monoclinic Ga2V2O7 (010) surface (C2/m), 4.3 Å thick film
functional: DFT (r2SCAN)
E_vac − EF: 4.64 eV

monoclinic AgSn2As3 (Cc), C atom occupying an As lattice site (CAs) (site 1 of 3), 1 in every 18 substituted
functional: PET-OMAD-S (machine-learned potential)
substitution energy: 2.47 eV

hexagonal Ba4CaInAl5 (P-6m2), Si atom occupying an Al lattice site (SiAl) (4-fold site), 1 in every 20 substituted
functional: BEEF-vdW
density of states N(E) averaged over approximately EF ± 0.4 eV: 0.616 states/eV per atom

tetragonal Sc2CuGa2 (P4/mbm)
functional: DFT (r2SCAN)
lattice parameter a: 6.481 Å
unit-cell parameter c: 4.224 Å

triclinic MgBe3Cd2Se6 (P1)
functional: mTASK
conduction-band effective mass: 0.28 mₑ

SrPuO4 (R-3m), S substituting for O (4-fold site), 1 in 16
functional: DFT (PBEsol)
remark: doubtful
density of states N(E) averaged over approximately EF ± 0.4 eV: 0.650 states/eV per atom
spin polarization near the Fermi level: 99.93 %

tetragonal Ca2AgIn8 (P4/mmm), neutral Ca vacancy (VCa), 33-atom supercell, elemental reference states
functional: DFT (r2SCAN)
formation energy: 1.80 eV

orthorhombic Ta5MoPt10 (Immm)
functional: hybrid DFT (HSE06)
E_f: -0.71 eV per atom

orthorhombic ZrIrSi (100) surface (Pnma), 9.8 Å thick film
functional: SCAN+rVV10
remark: doubtful: it includes the strain energy of another functional's geometry
surface energy σ: 2.86 J/m^2

La7Bi3N2 (I4/mmm), P substituting for Bi (9-fold site), 1 in 6
functional: PET-OMat-S (machine-learned potential)
substitution energy: -0.05 eV

beta-gallium(III) selenide, I atom occupying a Se lattice site (ISe) (site 2 of 3), 1 in every 30 substituted
functional: PET-MAD-S 1.6 (machine-learned potential)
substitution energy: 0.73 eV

tetragonal Zr4NiGe (100) surface (I422), 6.5 Å thick film
functional: hybrid DFT (HSE06)
remark: doubtful: it includes the strain energy of another functional's geometry
surface energy σ: 2.06 J/m^2

HfZrS2Te2 (P2/m), sheet, 2 layers
functional: optB88-vdW
E_vac − EF: 5.20 eV

tetragonal Ti2PdSi2 (P4/mbm), neutral Si vacancy (VSi), calculated in a cell of 30 atoms
functional: MS-B86bl
density of states N(E) averaged over approximately EF ± 0.4 eV: 0.628 states/eV per atom

L1₁-ordered PtCu, Mg atom occupying a Cu lattice site (MgCu), 1 in every 16 substituted
functional: rev-vdW-DF2
density of states N(E) averaged over approximately EF ± 0.4 eV: 0.522 states/eV per atom

TiNb2AlC3 (R3m), V substituting for Nb (6-fold site), 1 in 8
functional: DFT (r2SCAN)
density of states N(E) averaged over approximately EF ± 0.4 eV: 0.430 states/eV per atom